monoclinic HfO2 (space group P21/c), vacancy of O next to interstitial H, on the O site with 4 Hf neighbours at a mean 2.20 Å, net spin 0 μB at charge -1 and 1 μB at charge -2 by DD-r2SCAN (remark: such barriers missed their lab check, and real ones can be far lower) => classical thermal barrier for electron capture from the 1D configuration-coordinate model, starting charge state -1 0.00 eV, Marcus barrier height for electron trapping at the defect with charge -1 0.01 eV
gallium(III) arsenide, F dopant on an As site, net magnetization 0 μB (q = +2), 1 μB (q = +1) by DFT-HSE06 (remark: one charge is never the lowest (negative U); from an extrapolated curve; such barriers missed their lab check, and real ones can be far lower) => classical hole-capture energy barrier from the crossing of the configuration-coordinate curves, initial charge +1 0.03 eV
wurtzite GaN (space group P63mc), As on N's site next to F on N's site, net spin 0 μB at charge +2 and 1 μB at charge +1, in a metastable form at charge +2 by DD-r2SCAN (remark: one charge is never the lowest (negative U); one vibration describes it poorly; from an extrapolated curve; such barriers missed their lab check, and real ones can be far lower) => classical thermal barrier for electron capture from the 1D configuration-coordinate model, starting charge state +2 0.02 eV, Marcus barrier height for electron trapping at the defect with charge +2 0.02 eV, Eb (Marcus), hole capture, q = +1 0.26 eV
gallium(III) phosphide, Nb dopant on a Ga site, net magnetization 2 μB (q = 0), 1 μB (q = -1) by DD-r2SCAN (remark: the spin is unsure; from an extrapolated curve; such barriers missed their lab check, and real ones can be far lower) => classical thermal barrier for electron capture from the 1D configuration-coordinate model, starting charge state 0 0.01 eV
cubic diamond (carbon), substitutional Pt atom, net magnetization 0 μB (q = +2), 1 μB (q = +1) by DFT-HSE06 (remark: such barriers missed their lab check, and real ones can be far lower) => classical hole-capture energy barrier from the crossing of the configuration-coordinate curves, initial charge +1 0.97 eV, Eb (Marcus), hole capture, q = +1 0.75 eV
rutile germania (space group P4_2/mnm), vacancy on the Ge sublattice, net magnetization 2 μB (q = -2), 1 μB (q = -3) by DFT-r2SCAN (remark: the carrier changes its orbital on the way; from an extrapolated curve; such barriers missed their lab check, and real ones can be far lower) => classical hole-capture energy barrier from the crossing of the configuration-coordinate curves, initial charge -3 0.05 eV
4H-silicon carbide (space group P6_3mc), Mg dopant on a Si site neighboring a F interstitial defect, Si(k) site, total magnetization 1 μ_B (q = 0) and 0 μ_B (q = -1) by HISS (remark: from an extrapolated curve; such barriers missed their lab check, and real ones can be far lower) => classical hole-capture energy barrier from the crossing of the configuration-coordinate curves, initial charge -1 0.43 eV
tetragonal STO (space group I4/mcm), Mg dopant on a Ti site, μ_tot(q = 0) = 0 μB, μ_tot(q = -1) = 1 μB, q = -1 in a metastable atomic configuration by DD-r2SCAN (remark: one charge is never the lowest (negative U); one vibration describes it poorly; depends on the cell's size; may include a distortion of the host itself; such barriers missed their lab check, and real ones can be far lower) => classical hole-capture energy barrier from the crossing of the configuration-coordinate curves, initial charge -1 0.68 eV
HfZrO4 (space group Pc), N on O's site, on the O site with 2 Hf + 2 Zr neighbours at a mean 2.19 Å, and after taking an electron on the O site with 2 Hf + 2 Zr neighbours at a mean 2.19 Å, net spin 0 μB at charge +5 and 1 μB at charge +4, in a metastable form at charge +4 by DFT-HSE06 (remark: it has rearranged away from the named sites; one charge is never the lowest (negative U); an unsure charge correction; the carrier changes its orbital on the way; a lower structure may be missing; the host also self-traps holes; such barriers missed their lab check, and real ones can be far lower) => classical hole-capture energy barrier from the crossing of the configuration-coordinate curves, initial charge +4 1.86 eV, Eb (Marcus), hole capture, q = +4 1.32 eV
aluminum nitride, W dopant on an Al site, net magnetization 3 μB (q = 0), 4 μB (q = -1) by DFT-r2SCAN (remark: the spin is unsure; such barriers missed their lab check, and real ones can be far lower) => classical thermal barrier for electron capture from the 1D configuration-coordinate model, starting charge state 0 0.02 eV, Marcus barrier height for electron trapping at the defect with charge 0 0.00 eV
rutile titania (space group P4_2/mnm), vacancy on the Ti sublattice, μ_tot(q = -1) = 1 μB, μ_tot(q = -2) = 0 μB, q = -2 in a metastable atomic configuration by HISS (remark: one charge is never the lowest (negative U); depends on the cell's size; the host also self-traps holes; from an extrapolated curve; such barriers missed their lab check, and real ones can be far lower) => classical hole-capture energy barrier from the crossing of the configuration-coordinate curves, initial charge -2 0.04 eV
cubic yttria, Zn dopant on an Y site, Y site with O coordination number 6 and average bond distance 2.28 Å, supercell moment 1 μB for charge -2, 0 μB for charge -3 by DFT-r2SCAN (remark: it has rearranged away from the named sites; one charge is never the lowest (negative U); such barriers missed their lab check, and real ones can be far lower) => classical thermal barrier for electron capture from the 1D configuration-coordinate model, starting charge state -2 0.23 eV, Marcus barrier height for electron trapping at the defect with charge -2 0.20 eV
monoclinic zirconium dioxide (space group P2_1/c), Au dopant on a Zr site, net magnetization 0 μB (q = -1), 1 μB (q = -2) by DFT-r2SCAN (remark: from an extrapolated curve; such barriers missed their lab check, and real ones can be far lower) => classical thermal barrier for electron capture from the 1D configuration-coordinate model, starting charge state -1 0.03 eV
wurtzite beryllia (space group P6_3mc), vacancy on the O sublattice, net magnetization 0 μB (q = +2), 1 μB (q = +1) by DFT-HSE06 (remark: such barriers missed their lab check, and real ones can be far lower) => classical thermal barrier for electron capture from the 1D configuration-coordinate model, starting charge state +2 2.17 eV, Marcus barrier height for electron trapping at the defect with charge +2 1.49 eV, classical hole-capture energy barrier from the crossing of the configuration-coordinate curves, initial charge +1 0.55 eV, Eb (Marcus), hole capture, q = +1 0.48 eV
monoclinic gallium(III) oxide, C dopant on an O site neighboring a vacancy on the O sublattice, 3-fold Ga-coordinated O site (mean distance 1.91 Å) and 4-fold Ga-coordinated O site (mean distance 2.01 Å), total magnetic moment 1 μB for q = +1 and 0 μB for q = 0, metastable configuration for q = 0 by DFT-HSE06 (remark: one charge is never the lowest (negative U); the host also self-traps holes; such barriers missed their lab check, and real ones can be far lower) => classical hole-capture energy barrier from the crossing of the configuration-coordinate curves, initial charge 0 0.80 eV, Eb (Marcus), hole capture, q = 0 1.14 eV
alpha-quartz silicon dioxide, B interstitial defect, net magnetization 0 μB (q = +3), 1 μB (q = +2) by DD-r2SCAN (remark: one charge is never the lowest (negative U); an unsure charge correction; the carrier changes its orbital on the way; one vibration describes it poorly; such barriers missed their lab check, and real ones can be far lower) => classical hole-capture energy barrier from the crossing of the configuration-coordinate curves, initial charge +2 0.38 eV
bixbyite In2O3 (space group Ia-3), Au on In's site, on the In site with 6 O neighbours at a mean 2.18 Å, net spin 1 μB at charge +1 and 0 μB at charge 0, in a metastable form at charge 0 by DFT-HSE06 (remark: one charge is never the lowest (negative U); such barriers missed their lab check, and real ones can be far lower) => classical thermal barrier for electron capture from the 1D configuration-coordinate model, starting charge state +1 0.01 eV, Marcus barrier height for electron trapping at the defect with charge +1 0.00 eV
diamond-cubic Ge (space group Fd-3m), C on Ge's site next to S on Ge's site, net spin 1 μB at charge +1 and 0 μB at charge 0 by DD-r2SCAN (remark: such barriers missed their lab check, and real ones can be far lower) => classical thermal barrier for electron capture from the 1D configuration-coordinate model, starting charge state +1 0.36 eV, Marcus barrier height for electron trapping at the defect with charge +1 0.34 eV, Eb (Marcus), hole capture, q = 0 0.05 eV
β-Si3N4 (space group P63/m), Ti on Si's site next to a vacancy of N, on the N site with 3 Si neighbours at a mean 1.74 Å, net spin 0 μB at charge -1 and 1 μB at charge -2, in a metastable form at charge -1 by DFT-HSE06 (remark: such barriers missed their lab check, and real ones can be far lower) => classical thermal barrier for electron capture from the 1D configuration-coordinate model, starting charge state -1 0.91 eV, Marcus barrier height for electron trapping at the defect with charge -1 0.81 eV
diamond cubic Si (space group Fd-3m), Au on Si's site next to interstitial Li, net spin 2 μB at charge 0 and 1 μB at charge -1 by HISS (remark: the spin is unsure; the carrier changes its orbital on the way; from an extrapolated curve; such barriers missed their lab check, and real ones can be far lower) => classical thermal barrier for electron capture from the 1D configuration-coordinate model, starting charge state 0 0.30 eV, classical hole-capture energy barrier from the crossing of the configuration-coordinate curves, initial charge -1 1.30 eV
IGZO (space group P2/m), Hf dopant on an In site neighboring a vacancy on the Ga sublattice, cation-ordered, 6-fold O-coordinated In site at a mean 2.19 Å, total moment 0 μB (charge +2) and 1 μB (charge +1), metastable at charges +2 and +1 by DFT-HSE06 (remark: the same atoms are lower as another defect; the spin is unsure; may be a broken-symmetry spin state; the carrier's state changes on the way, so the curve is extrapolated; the carrier changes its orbital on the way; from an extrapolated curve; such barriers missed their lab check, and real ones can be far lower) => classical thermal barrier for electron capture from the 1D configuration-coordinate model, starting charge state +2 0.23 eV
h-BN (space group P63/mmc), Al on B's site, net spin 1 μB at charge -1 and 0 μB at charge -2 by DD-r2SCAN (remark: one charge is never the lowest (negative U); such barriers missed their lab check, and real ones can be far lower) => classical thermal barrier for electron capture from the 1D configuration-coordinate model, starting charge state -1 0.02 eV, Marcus barrier height for electron trapping at the defect with charge -1 0.02 eV
fluorite calcium fluoride, La dopant on a Ca site, μ_tot(q = 0) = 1 μB, μ_tot(q = -1) = 0 μB, q = 0 in a metastable atomic configuration by DD-r2SCAN (remark: such barriers missed their lab check, and real ones can be far lower) => classical thermal barrier for electron capture from the 1D configuration-coordinate model, starting charge state 0 0.08 eV, Marcus barrier height for electron trapping at the defect with charge 0 0.07 eV
zircon (ZrSiO4), F dopant on an O site, μ_tot(q = 0) = 1 μB, μ_tot(q = -1) = 0 μB, q = 0 in a metastable atomic configuration by DFT-r2SCAN (remark: one charge is never the lowest (negative U); such barriers missed their lab check, and real ones can be far lower) => classical thermal barrier for electron capture from the 1D configuration-coordinate model, starting charge state 0 0.01 eV, Marcus barrier height for electron trapping at the defect with charge 0 0.01 eV, classical hole-capture energy barrier from the crossing of the configuration-coordinate curves, initial charge -1 1.07 eV, Eb (Marcus), hole capture, q = -1 0.81 eV
zinc(II) oxide, Ga dopant on a Zn site neighboring a vacancy on the O sublattice, net magnetization 1 μB (q = +2), 0 μB (q = +1) by DFT-r2SCAN (remark: one charge is never the lowest (negative U); the pair isn't bound at some charges; one charge would lose its carrier to a band; such barriers missed their lab check, and real ones can be far lower) => classical thermal barrier for electron capture from the 1D configuration-coordinate model, starting charge state +2 0.04 eV, classical hole-capture energy barrier from the crossing of the configuration-coordinate curves, initial charge +1 0.27 eV
alpha-aluminum oxide, C dopant on an Al site, net magnetization 2 μB (q = +3), 1 μB (q = +2) by HISS (remark: such barriers missed their lab check, and real ones can be far lower) => classical hole-capture energy barrier from the crossing of the configuration-coordinate curves, initial charge +2 0.11 eV, Eb (Marcus), hole capture, q = +2 0.11 eV
HfSiO4 (space group I41/amd), Y on Hf's site, net spin 1 μB at charge 0 and 0 μB at charge -1 by DD-r2SCAN (remark: the carrier changes its orbital on the way; from an extrapolated curve; such barriers missed their lab check, and real ones can be far lower) => classical hole-capture energy barrier from the crossing of the configuration-coordinate curves, initial charge -1 0.04 eV
rutile SnO2 (space group P42/mnm), vacancy of Sn, net spin 1 μB at charge -3 and 0 μB at charge -4 by DFT-r2SCAN (remark: an unsure charge correction; such barriers missed their lab check, and real ones can be far lower) => classical thermal barrier for electron capture from the 1D configuration-coordinate model, starting charge state -3 0.05 eV
hexagonal lanthana, Co dopant on a La site, net magnetization 2 μB (q = -2), 1 μB (q = -3) by DFT-HSE06 (remark: it has rearranged away from the named sites; a lower electronic state was found; a real capture probably passes through an excited state; such barriers missed their lab check, and real ones can be far lower) => classical thermal barrier for electron capture from the 1D configuration-coordinate model, starting charge state -2 0.13 eV, Marcus barrier height for electron trapping at the defect with charge -2 0.13 eV
sinoite (disilicon dinitride oxide), O antisite on the N site, μ_tot(q = 0) = 1 μB, μ_tot(q = -1) = 0 μB, q = -1 in a metastable atomic configuration by DFT-r2SCAN (remark: one charge is never the lowest (negative U); such barriers missed their lab check, and real ones can be far lower) => classical thermal barrier for electron capture from the 1D configuration-coordinate model, starting charge state 0 0.02 eV, Marcus barrier height for electron trapping at the defect with charge 0 0.02 eV, classical hole-capture energy barrier from the crossing of the configuration-coordinate curves, initial charge -1 1.43 eV, Eb (Marcus), hole capture, q = -1 1.03 eV